DFT results

At the LDA level, a sheet of GeSb2Se2Te2 (remark: doubtful) shows a conduction band minimum below the vacuum level of 5.28 eV.

At the AM05 level, Li2ClF(110) surface in P4/mmm (11.8 Å thin film) shows a conduction band minimum below the vacuum level of 0.45 eV.

At the HSE06@PBE level, half-Heusler LiMgAs(110) surface (8.8 Å thin film) shows a conduction band minimum below the vacuum level of 2.78 eV.

At the r2SCAN level, LiInO2(100) surface in I41/amd (6.5 Å thin film) shows a conduction band minimum below the vacuum level of 3.25 eV.